Task: estimate the HISS+SOC result for Ag2Ba2SeTeH2 (space group P4mm).
Answer: mean electron mass 0.26 electron masses

Task: estimate the r2SCAN+D3(BJ) result for Ta2BaAs2O11 (space group R-3m).
Answer: mean electron mass 0.70 electron masses